| Crystal | Space group | Case | Method | Remark | Result |
|---|---|---|---|---|---|
| OH adsorbed on Ni-terminated δ-Ni<sub>2</sub>Si(100) (axes b < a < c) | - | - | optB88-vdW//rev-vdW-DF2 | the same calculation in rev-vdW-DF2 missed its lab check | formation energy ΔE<sub>f</sub> with respect to gaseous H<sub>2</sub>O and H<sub>2</sub> -0.70 eV |
| Cp adsorbed on Si-terminated C54-TiSi2(111) | - | - | rev-vdW-DF2 | this method missed its lab check; the surface itself rearranges | formation energy ΔE<sub>f</sub> with respect to gaseous CH<sub>4</sub> and H<sub>2</sub> 5.29 eV |
| ordered Hf<sub>0.5</sub>Zr<sub>0.5</sub>O<sub>2</sub> | No. 7 | point defect Sb<sub>Hf</sub>, polar orthorhombic phase, Hf and Zr in alternate (001) planes, charge -2, spin 1/2, about C1 symmetry, nucleus: O with 2 Zr at 2.11 to 2.16 Å, 1 Hf at 2.19 Å and 1 Sb at 2.36 Å, 5.43 Å from the atom with the most spin | PBEsol on HSE06 geometries | this charge is never the stable one; a lower, rearranged state exists | ¹⁷O Fermi contact term -9.01 MHz; ¹⁷O axial hyperfine parameter b with A∥ = a + 2b -0.53 MHz; eQV_zz/h at the ¹⁷O nucleus -0.66 MHz; Voronoi spin population of the atom 0.007 electrons |
| Hf(NEtMe)4 adsorbed on Si(100)-(2×1), with one NH2 and one H on each dimer, and every NH2 on the same side of the row | - | coverage 0.42 per nm², intact | r²SCAN+rVV10 | - | distortion energy of the surface on adsorption 0.20 eV; adsorbate deformation energy 0.64 eV; interaction energy (E<sub>int</sub>) of the distorted fragments, adsorbate and surface -1.76 eV; change in nonlocal dispersion energy on adsorption -0.72 eV |
| In-Ga-O in the amorphous phase (In:Ga at. ratio 1:2) | - | In atom (neighbours O at 2.11, 2.16, 2.19, 2.19, 2.20 and 2.27 Å; nearest metal Ga at 3.12 Å; 2.08 Å from the defect) at an O vacancy (charge +2; the missing O was bonded to 2 In and 2 Ga; nearest metals In at 2.1 Å, Ga at 2.4 Å, Ga at 2.5 Å, In at 2.5 Å and Ga at 3.6 Å) | LAK on r²SCAN geometries | such values missed their lab check, which had only other elements; a learned potential made the glass | ¹¹⁵In NMR quadrupolar coupling parameter C_Q 124 MHz; asymmetry η<sub>Q</sub> of the quadrupole coupling tensor 0.85 |
| In<sub>2</sub>O<sub>3</sub> in the amorphous phase | - | O atom (of those within 4 Å) whose 1s level changes most at an O vacancy (charge +2) | r²SCAN with a full core hole | such values missed their lab check; a learned potential made the glass; some sites aren't minima in HSE06; some sites include a lasting rearrangement of the glass | O K-edge onset shift relative to the same atom without the defect, averaged over 16 sites -0.18 eV; displacement of the oxygen K-edge absorption threshold energy from the same atom's defect-free value, minimum over 16 sites -0.58 eV; displacement of the oxygen K-edge absorption threshold energy from the same atom's defect-free value, maximum over 16 sites 0.14 eV; 1σ width of the distribution of O K-edge absorption onset shifts over 16 sites 0.24 eV; shift of the onset of the O K-edge absorption (relative to the same atom without the defect, mean over the 9 sites where it's bonded to 3 In) -0.22 eV; shift of the onset of the O K-edge absorption (relative to the same atom without the defect, mean over the 7 sites where it's bonded to 4 In) -0.13 eV |
| isolated neutral Al–Br atom pair | - | lowest electronic state found, classical scattering by the repulsive part of the potential, by centre-of-mass energy | scalar-relativistic Hartree-Fock | not checked against measurements | transport cross section at 100 eV 3.56 Å²; transport cross section at 300 eV 1.98 Å²; transport cross section at 1000 eV 0.981 Å²; transport cross section at 3000 eV 0.447 Å² |
| a-Ta<sub>2</sub>O<sub>5</sub> with an OH site density of 4.7 sites/nm² | - | tricarbonyl(2,3-dimethylbutadiene)ruthenium adsorbed, 1.27 nm² cell | transition-state theory on optB88-vdW//r²SCAN+rVV10 | not checked against measurements; one patch of a glass that a learned potential made; the slab has a lower form | molecular desorption activation energy from the local Arrhenius slope at 250 °C 1.20 eV; decadic logarithm of the molecular desorption rate constant in s⁻¹ at 150 °C 3.9; decadic logarithm of the molecular desorption rate constant in s⁻¹ at 250 °C 6.7; decadic logarithm of the molecular desorption rate constant in s⁻¹ at 350 °C 8.5; decadic logarithm of the molecular desorption rate constant in s⁻¹ at 450 °C 9.8 |